Simulation summary

hexagonal Bi₂Ge₂Te₅ (P3̄m1, no. 164)
functional: r2SCAN+rVV10
bulk modulus B_0: 35 GPa

Mg₄TeSe₂S (R3m, no. 160)
functional: G0W0@r2SCAN
computed QP gap at the G0W0 level: 1.89 eV